With r2SCAN+rVV10, we obtain for an O vacancy near the interface of monoclinic HfO2(001) on amorphous SiO2 (2.2 Å into the amorphous SiO2 from interface 1, total charge 0, reaction: among the atoms of Si-Si + HCl, a step that breaks Si-Si and Cl-H and forms Hf-Cl, Hf-O, Si-Cl, Si-O and Si-H) (remark: one path at one site in one model; a more direct path may be much lower; HSE06 and r2SCAN have different tops; r2SCAN's zero-point terms may not suit the hybrids; not checked against measurements) an energy at the top of the minimum-energy path relative to the unreacted neutral site and isolated HCl of 0.81 eV.